{"formula": "AlRh4Y2Ge3", "sg": "No. 115", "case": "gold dopant on a rhodium site (site 1 of 3), with 12.5% gold", "xc": "PBEsol", "density of states within about 0.4 eV of the Fermi level [states/eV per atom]": 0.590}
{"formula": "W5Ge4Si6", "sg": "I4mm", "case": "Mo substituting for W (next to 4 Ge and 6 Si), 10% Mo", "xc": "PBEsol", "density of states within about 0.4 eV of the Fermi level [states/eV per atom]": 0.189}
{"formula": "Hf2TiNi4Si4", "sg": "Immm", "case": "Ag substituting for Ni, 1 in 12", "xc": "HSE06", "density of states within about 0.4 eV of the Fermi level [states/eV per atom]": 0.261}
{"formula": "Ir3UB2", "sg": "No. 191", "xc": "LDA", "density of states within about 0.4 eV of the Fermi level [states/eV per atom]": 1.190, "spin polarisation near the Fermi level [%]": 59.39, "largest spin moment on one atom [μB]": 1.792}
{"formula": "CaPt6B2", "sg": "P-31m", "case": "neutral C interstitial, 27-atom cell", "xc": "optB88-vdW", "density of states within about 0.4 eV of the Fermi level [states/eV per atom]": 0.270}
{"formula": "Al7Ag", "sg": "No. 123", "xc": "PBEsol", "remark": "doubtful", "density of states within about 0.4 eV of the Fermi level [states/eV per atom]": 0.371}
{"formula": "NiPt4V3", "sg": "No. 47", "case": "neutral vanadium antisite on the nickel site, 32-atom simulation cell", "xc": "HSE06", "density of states within about 0.4 eV of the Fermi level [states/eV per atom]": 0.571}
{"formula": "Au8Ni4Ca", "sg": "No. 12", "case": "platinum dopant on a gold site (14-fold site), sublattice concentration 1/16", "xc": "PBEsol", "density of states within about 0.4 eV of the Fermi level [states/eV per atom]": 0.810}
{"formula": "AuPtBaAs2", "sg": "No. 67", "xc": "OFR2", "density of states within about 0.4 eV of the Fermi level [states/eV per atom]": 0.309}
{"formula": "In3RhMg12", "sg": "No. 123", "case": "neutral interstitial hydrogen atom, 32-atom simulation cell", "xc": "HSE06", "density of states within about 0.4 eV of the Fermi level [states/eV per atom]": 0.358}
{"formula": "AgIrRu6", "sg": "No. 123", "case": "neutral ruthenium antisite on the silver site, 32-atom simulation cell", "xc": "BLYP", "density of states within about 0.4 eV of the Fermi level [states/eV per atom]": 1.155}
{"formula": "B2 RuTi", "sg": "No. 221", "xc": "vdW-DF-cx", "density of states within about 0.4 eV of the Fermi level [states/eV per atom]": 0.304}
{"formula": "CuYbSb", "sg": "No. 194", "xc": "r²SCAN", "remark": "doubtful: the average over energy may be far from the value at the Fermi level itself, and can even change the other way", "density of states within about 0.4 eV of the Fermi level [states/eV per atom]": 4.267}
{"formula": "Hf3Zr3VBi2", "sg": "P31m", "case": "Ta substituting for Zr, 1 in 9", "xc": "r²SCAN", "remark": "doubtful: the cells may differ in a second way, such as a distortion that only some of them made, so their differences needn't come from the stated change", "density of states within about 0.4 eV of the Fermi level [states/eV per atom]": 0.728}
{"formula": "GaInSb2", "sg": "No. 123", "xc": "LDA", "density of states within about 0.4 eV of the Fermi level [states/eV per atom]": 0.584}
{"formula": "W2NbS3Te3", "sg": "No. 8", "xc": "r²SCAN+rVV10+SOC", "density of states within about 0.4 eV of the Fermi level [states/eV per atom]": 0.323}
{"formula": "GaRhLa", "sg": "No. 129", "xc": "r²SCAN", "density of states within about 0.4 eV of the Fermi level [states/eV per atom]": 0.676}
{"formula": "HfZr3O", "sg": "R-3m", "xc": "r²SCAN", "density of states within about 0.4 eV of the Fermi level [states/eV per atom]": 0.747}
{"formula": "Mo5B3", "sg": "No. 69", "xc": "r²SCAN+SOC", "density of states within about 0.4 eV of the Fermi level [states/eV per atom]": 0.492}
{"formula": "Ag4YMg6", "sg": "No. 187", "case": "neutral vacant magnesium site (13-fold site), 33-atom simulation cell", "xc": "GAM", "density of states within about 0.4 eV of the Fermi level [states/eV per atom]": 0.453}
{"formula": "Fe11Si5", "sg": "No. 221", "xc": "r²SCAN", "density of states within about 0.4 eV of the Fermi level [states/eV per atom]": 0.721, "spin polarisation near the Fermi level [%]": -10.19, "largest spin moment on one atom [μB]": 2.828}
{"formula": "In4Rh2Sc3", "sg": "No. 174", "case": "aluminum dopant on an indium site (12-fold site), sublattice concentration 1/12", "xc": "N12", "density of states within about 0.4 eV of the Fermi level [states/eV per atom]": 0.562}
{"formula": "RhRu5", "sg": "No. 12", "case": "neutral vacant ruthenium site (site 5 of 5), 36-atom simulation cell", "xc": "r²SCAN", "density of states within about 0.4 eV of the Fermi level [states/eV per atom]": 0.925}
{"formula": "B2 RuV", "sg": "No. 221", "case": "bismuth dopant on a ruthenium site, sublattice concentration 1/16", "xc": "PBEsol", "density of states within about 0.4 eV of the Fermi level [states/eV per atom]": 1.488}